1. CdZn5S3Se3 in P3m1: PBEsol heat of formation -0.68 eV per atom
2. monoclinic Sb6SSe2Te6 in Cm, monoclinic: SevenNet-l3i5+D3(BJ) (machine-learned potential) cell volume per atom 28.9 Å^3/atom